Computed values

According to HSE06, the (0001) surface of TaNi3 [R-3m] (12.8 Å film) (remark: doubtful: it includes the strain energy of another functional's geometry) has a γ_surf of 2.36 J/m2.
At the EAM (force field) level, PdAu2Ag5 [#55] shows an isotropic shear modulus μ (Hill approximation) of 36.13 GPa, a VRH-averaged elastic modulus E of 99.01 GPa and a Poisson's ratio ν_H in the Hill approximation of 0.370.
According to HSE06, a (111) slab of Te (tellurium) [#221] (10.9-Å-thick slab) has a valence band maximum below the vacuum level of 5.68 eV. Measurements on Te (P3121) find an ionisation energy of 4.9 eV (photoemission threshold).
According to HSE06, SiGe [#146] has a theoretical largest eigenvalue gap in the neighborhood of the Fermi level of 0.931 eV and a theoretical energy gap between occupied and unoccupied states of 0.931 eV. As measured, Si0.5Ge0.5 (alloy, amorphous) has an optical gap of 1.45 eV (film, hydrogenated a-Si,Ge:H, about 50 at.% Ge, glow discharge, Tauc plot).
According to WC, O incorporated on the N sublattice (O_{N}) in eta-Ti3N2 (on 1 of 14 sublattice sites) (remark: doubtful: it includes the strain energy of another functional's geometry) has a ΔE_sub of -1.07 eV.
At the OFR2 level, HfPdNiAl [#186] (remark: doubtful: it includes the strain energy of another functional's geometry) shows a formation energy of -0.72 eV/atom.
At the PBEsol level, a (110) slab of CaScAu4 [#123] (10.1-Å-thick slab) shows a γ_surf of 0.90 J/m2.
At the HSEsol level, VSn2 [#181] shows an average DOS within approximately ±0.2 eV of the Fermi level of 0.210 states/eV per atom, a spin polarisation near the Fermi level of -69.86 % and a largest local magnetic moment (spin contribution) of 1.362 μB.
According to PBEsol, a (0001) slab of Ni2Sn3 [#194] (18.5-Å-thick slab) has a γ_surf of 0.96 J/m2.
At the r²SCAN+D3(BJ) level, a neutral Ta vacancy defect (Vac_{Ta}) in Hf2TaSe4Te2 [#156] (36 atoms/cell) shows a mean radial shift ⟨Δr⟩ of the defect's first neighbours (negative if inward) of 0.012 Å and a maximum displacement of a host atom from its unrelaxed position of 0.195 Å.
At the rev-vdW-DF2 level, Cl substituting for C (next to 4 Hf, 1 Nb and 1 Ta) in Hf2TaNbC4 [I4/mmm] (1 in 16) (remark: doubtful: it includes the strain energy of another functional's geometry) shows a ΔE_sub of 1.84 eV.
At the PBEsol level, a neutral Zn-on-Zr antisite in ZrAgZn2 [P4/mmm] (32-atom cell, from the pure elements) shows an E_form of 0.70 eV.
According to HSE06+D3, HgHI [P1] has a unit-cell parameter a of 4.344 Å, a b-axis length of 4.345 Å, a c-axis lattice parameter of 11.26 Å, a theoretical density of 5.924 g/cc, a mean NN distance of 2.117 Å and an avg. interlayer spacing of 11.26 Å.
According to r2SCAN, Al4AsSb3 [#121] has a bulk modulus of 60 GPa.
At the r2SCAN level, Na incorporated on the Ag sublattice (Na_{Ag}) in Ba2AgO3 [#71] (on 1 of 5 sublattice sites) shows a unit-cell parameter a of 3.745 Å, a b-axis length of 4.275 Å, a c-axis lattice parameter of 13.62 Å, a mean dopant–neighbour distance over the 4 closest atoms of 2.269 Å and a ΔV_atom/V_atom of -0.020 %.
According to r2SCAN, a neutral Al-on-Rh antisite in LaRhPd2Al4 [R-3m] (32-atom cell) has a mean radial shift ⟨Δr⟩ of the defect's first neighbours (negative if inward) of 0.084 Å and a maximum displacement of a host atom from its unrelaxed position of 0.100 Å.
At the r2SCAN level, a (001) slab of Mg5Pd6Sn [#10] (6.6-Å-thick slab) shows a theoretical VBM–CBM gap of 0.00 eV.
According to PET-MAD-S 1.6 (machine-learned potential), a neutral Cr vacancy defect (Vac_{Cr}) in MoCr4 [#87] (25-site supercell, μ_Mo at the Mo-rich limit) has an E_form of 3.01 eV.
According to AM05, a (100) slab of Fe3Pt4Ni2 [#12] (3.9-Å-thick slab) (remark: doubtful: it includes the strain energy of another functional's geometry) has a γ_surf of 2.63 J/m2.
At the HISS level, FeCoZn [#107] (remark: doubtful: the cells may be in different spin or electronic states, so their differences needn't come from the stated change) shows a largest local magnetic moment (spin contribution) of 3.217 μB.
According to PBEsol, Nb2FeB2 [#127] has an average DOS within approximately ±0.4 eV of the Fermi level of 0.530 states/eV per atom, a spin polarisation near the Fermi level of 37.85 % and a largest local magnetic moment (spin contribution) of 1.623 μB.
According to HLE16, a neutral K vacancy defect (Vac_{K}) in KPdH [#63] (36 atoms/cell) has a total magnetization of the cell of 0.999 μB and a largest local magnetic moment (spin contribution) of 0.087 μB.
At the r2SCAN level, a (110) slab of LaAuSn [#216] (12.2-Å-thick slab) shows a theoretical VBM–CBM gap of 0.00 eV.
According to r2SCAN, Ge incorporated on the Ga sublattice (Ge_{Ga}) (12-fold site) in HfIrGa5 [#123] (Ge doping level: 5%) has an average DOS within approximately ±0.4 eV of the Fermi level of 0.338 states/eV per atom.
At the mTASK level, a (100) slab of Li2PtF6 (lithium hexafluoroplatinate(IV)) [#136] (9.3-Å-thick slab) shows a valence band maximum below the vacuum level of 7.83 eV.
At the PBEsol level, Hg incorporated on the In sublattice (Hg_{In}) in InCuFe2Se4 [#121] (on 1 of 4 sublattice sites) shows an average DOS within approximately ±0.4 eV of the Fermi level of 0.672 states/eV per atom, a total magnetization of the cell of 0.001 μB and a largest local magnetic moment (spin contribution) of 2.858 μB.
At the r²SCAN+rVV10 level, Hf2TaNi [P4/mmm] shows a formation energy of -0.16 eV/atom.
According to r2SCAN, a (110) slab of Nb2Rh3Zn [#123] (6.1-Å-thick slab) has an average DOS within approximately ±0.2 eV of the Fermi level of 0.821 states/eV per atom.
At the PET-MAD-S 1.6 (machine-learned potential) level, TiNb2Mo3 [#38] shows a frequency of the lowest Γ-point optical mode (negative values denote imaginary frequencies) of 121.0 cm^-1.
According to HSE06, a neutral Sn vacancy (4-fold site) in Rh3Sn7 [Im-3m] (40-atom cell) has an average DOS within approximately ±0.4 eV of the Fermi level of 0.290 states/eV per atom.
At the r²SCAN+rVV10+SOC level, LaRhAsO [#129] shows an average DOS within approximately ±0.4 eV of the Fermi level of 0.460 states/eV per atom.
At the HISS level, a (11-20) slab of YZnAsO [#166] (7.8-Å-thick slab) (remark: doubtful: it includes the strain energy of another functional's geometry) shows a γ_surf of 0.87 J/m2.